O2 adsorbed on Si-terminated HfSi(210) (axes b < c < a)
functional: detailed balance with unit sticking on rev-vdW-DF2
remark: this method missed its lab check on binding energies; some starts fell apart, so it may be short-lived
log10(kd/s⁻¹) for desorption at 200 °C: -13.8
log10(kd/s⁻¹) for desorption at 300 °C: -8.6
log10(kd/s⁻¹) for desorption at 400 °C: -5.0

atomic zinc overlayer on the ruthenium (0001) surface, 1.02 nm² of surface per periodic cell
functional: rev-vdW-DF2
WF at 1.0 per nm²: 4.90 eV
mean Bader partial charge summed over each adsorbate, at 1.0 adsorbates per square nanometer: 0.21 e
WF at 15.7 per nm²: 4.75 eV
mean Bader partial charge summed over each adsorbate, at 15.7 adsorbates per square nanometer: 0.09 e

monoclinic hafnium oxide [P21/c], interstitial silver
functional: HSE06
closest silver–oxygen distance, charge state +3: 1.95 Å
closest silver–oxygen distance, charge state +2: 2.07 Å
closest silver–oxygen distance, charge state +1: 2.12 Å
closest silver–oxygen distance, charge state -1: 2.12 Å

beryllium–bismuth neutral-atom pair in isolation, lowest state found, E(AB) − E(A) − E(B)
functional: scalar-relativistic r2SCAN
remark: not checked against measurements
pair potential V(r) at r = 0.45 Å: 780.0 eV
pair potential V(r) at r = 0.5 Å: 583.9 eV
pair potential V(r) at r = 0.6 Å: 344.9 eV
pair potential V(r) at r = 0.7 Å: 208.3 eV

bare Si(100), with buckled dimers (p(2×2)), Pt atom (in C2H6Pt; bonded to 2 C, and to 2 Si of the surface) of reacted Pt(MeCp)Me3 (split into C8H13Pt (on Si) and CH3 (on Si)), coverage 0.85 per nm²
functional: r2SCAN ΔSCF on r2SCAN+rVV10 geometries
remark: its lab check passed, but had no case like this; its calibration, in a metal, may not carry over; other products may be lower; less sure for a transition metal in a compound
platinum 4f7/2 ionisation energy referred to the adsorbate-free surface's vacuum level after calibration against a single measured line: 77.82 eV

the reaction Hacac* → acac* + H* on Mo(111), Hacac: acetylacetone (enol), acac: acetylacetonate
functional: optB88-vdW//rev-vdW-DF2
remark: the same calculation in rev-vdW-DF2 missed its lab check
intrinsic activation energy of the surface step, from the adsorbed reactant: 0.54 eV
energy of the activated complex relative to the reactant in the gas phase: -1.98 eV

low-density non-crystalline InGaZnO4 (mass density 5.24 g/cm³), H atom (neighbours Ga at 1.64 Å (which has 4 O), Zn at 1.78 Å (3 O); nearest O at 2.79 and 2.82 Å) at an O vacancy holding two H (charge +1; as one H on metal and a hydroxyl; the missing O was bonded to 1 In, 1 Ga and 1 Zn; nearest metals Ga at 1.7 Å, Zn at 2.0 Å, Zn at 2.9 Å, In at 3.0 Å and In at 3.6 Å)
functional: HSE06 on r2SCAN geometries
remark: not checked against measurements; a learned potential made the glass
¹H isotropic hyperfine coupling constant: 6.8 MHz
¹H hyperfine interaction along the principal axis of weakest coupling: 5.9 MHz
A_mid(¹H) (hyperfine principal value of intermediate magnitude): 6.3 MHz
strongest principal hyperfine coupling to the hydrogen-1 nucleus: 8.3 MHz

alpha-quartz SiO2 [P3221], Zr on Si's site next to interstitial H, charge 0, spin 1/2, about C1 symmetry, nucleus: O with 1 H at 0.98 Å, 1 Si at 1.67 Å and 1 Zr at 2.19 Å, 2.19 Å from the atom with the most spin
functional: HSE06
remark: this charge is never the stable one
a_iso(¹⁷O): -82.3 MHz
uniaxial hyperfine constant b of the oxygen-17 nucleus (A∥ = a + 2b): -2.00 MHz
¹⁷O NQCC: -6.92 MHz
η_EFG: 0.60
Voronoi atomic spin population ρ: 0.069 electrons
spin-up minus spin-down s occupation in the atom's PAW sphere: 0.008 electrons